DFT results

When Pd5Cu7 (C2/m) is calculated with GGA-PBEsol, the density of states within about 0.4 eV of the Fermi level is 0.533 states/eV per atom, the shear modulus (Hill average) is 56.41 GPa, the Young's modulus (Hill average) is 153.4 GPa and the Poisson's ratio (Hill average) is 0.360.